{"compound": "YSc2Pd4Zn", "space_group": "R-3m", "system": "Lu-for-Y substitution, substituted fraction x = 1/4", "method": "HSE", "remark": "doubtful: it includes the strain energy of another functional's geometry", "energy of substitution [eV]": -0.10}
{"compound": "elemental tin(1 1 0) surface", "space_group": "Pa-3", "system": "film thickness 6.4 Å", "method": "LDA", "remark": "doubtful", "electronic DOS in a window of about ±0.2 eV centered on the Fermi energy [states/eV per atom]": 0.484}